DFT results

compound  symmetry  system  theory  remark  aluminum-27 nuclear quadrupole coupling eQV_zz/h [MHz]  asymmetry parameter η  N↑ − N↓ in the atom's Voronoi cell [electrons]  s-orbital spin population in the atom's PAW sphere [electrons]  integrated d spin density inside the atomic PAW sphere [electrons]
α-Al₂O₃  R3̄c, #167  hydrogen interstitial neighboring the hydrogen interstitial, charge -1, spin 1/2, about C1 symmetry, nucleus: Al with 6 O at 1.87 to 2.00 Å and 1 H at 1.91 Å, 1.91 Å from the atom with the most spin  DFT-HSE06  this charge is never the stable one  -2.43  0.71  0.004  -0.003  0.006